Simulation summary

According to DFT-r2SCAN, ilmenite-type MnGeO₃ has a net spin moment of 0.00 μB per atom.